Simulation summary

Task: estimate the PET-OMat-S (machine-learned potential) result for BaSn2Te3 [C2/c].
Answer: lowest optical phonon at the zone centre (negative if imaginary) 25.63 cm⁻¹

Q: What does r2SCAN meta-GGA give for the point defect Te_Cl in Rb₂KRhCl₆ [P-3m1, No. 164] (site fraction 1/18)?
A: The substitution energy is 2.66 eV.

Task: estimate the HSE06 hybrid DFT result for Nb substituting for Zr in HfZrAsP [P63mc] (1 in 8).
Answer: density of states within about 0.4 eV of the Fermi level 0.220 states/eV per atom

Task: estimate the r2SCAN meta-GGA result for the Mg₂ZrRh(100) surface [I4/mmm, No. 139] (10.7 Å thin film).
Answer: surface energy 1.30 J/m2

Q: What does SOGGA give for As substituting for Te (site 2 of 2) in Ga8Te2Se5S [P1] (1 in 4) (remark: doubtful)?
A: The calculated widest gap near the Fermi level is 0.389 eV.

Q: What does mBEEF give for Pd₁₂AlCd₃ [Im-3m, No. 229]?
A: The energy of formation is -0.35 eV/atom.

Q: What does r2SCAN+D3(BJ) give for P substituting for S (site 1 of 4) in W3SnS4Se4 [Pm] (1 in 8)?
A: The lattice constant a is 5.985 Å, the lattice constant b is 3.325 Å, the lattice constant c is 12.46 Å, the mean distance from the doped site to its 3 nearest neighbours is 2.415 Å and the change in volume per atom is -0.229 %.

Task: estimate the DFT-LDA result for the point defect Te_As in CaCuAs [P6₃/mmc, No. 194] (site fraction 1/8).
Answer: substitution energy 0.68 eV

Task: estimate the DFT (PBEsol) result for the point defect Al_Ni⁰ (site 1 of 2) in Ni₂AgCuAl₆ [P3m1, No. 156] (40-site supercell, all Δμ = 0 relative to the elemental phases) (remark: doubtful).
Answer: defect formation energy 2.61 eV

Task: estimate the vdW-DF-cx result for ZrV₂Ga₄ [I4/mmm, No. 139].
Answer: density of states within about 0.4 eV of the Fermi level 0.488 states/eV per atom

Q: What does DD-r2SCANH give for the point defect Hg_Na (site 1 of 2) in Na₂LiIrCl₆ [R3, No. 146] (site fraction 1/8)?
A: The calculated gap between filled and empty levels is 2.755 eV, the net spin moment of the cell is 1 μB and the largest spin moment on one atom is 0.501 μB.

Task: estimate the r2SCAN meta-GGA result for Ti₄NiCu [P4/mmm, No. 123].
Answer: volume 14.8 Å³/atom

Q: What does vdW-DF2 give for the LuZnSn₂(100) surface [P4/nmm, No. 129] (6.4 Å thin film)?
A: The work function is 4.52 eV.

Q: What does r2SCAN meta-GGA give for the point defect V_Zn⁰ in ordered Cd₀.₅Hg₀.₂₅Zn₀.₂₅Se [P-4m2, No. 115] (32-site supercell, all Δμ = 0 relative to the elemental phases)?
A: The defect formation energy is 3.57 eV.

Task: estimate the HSE06 hybrid DFT result for a (10-11) surface slab of LaZn₂As₂ (~10 Å thick, indexed on the ordered crystal's axes).
Answer: calculated band gap 0.00 eV

Q: What does r2SCAN meta-GGA give for Mg₄CdZnSe₆ [P2/m, No. 10]?
A: The lattice constant a is 6.731 Å, the lattice constant b is 3.883 Å and the lattice constant c is 9.494 Å.